Simulation summary

[DFT (r2SCAN)] tetragonal Pt3MnMg2 [P4/mmm, No. 123]: maximum local moment m_max = 4.09 μB, magnetization = 0.00 T, abs((N_↑ − N_↓)/(N_↑ + N_↓)) at E_F = 0.0 %, energy of the lowest non-ferromagnetic order relative to the ferromagnetic state = -99 meV per magnetic atom
[r2SCAN+rVV10] monoclinic MnNaK3O3I2 [C2/m, No. 12]: maximum local moment m_max = 2.41 μB, magnetization = 0.00 T, energy of the lowest non-ferromagnetic order relative to the ferromagnetic state = -158.5 meV per magnetic atom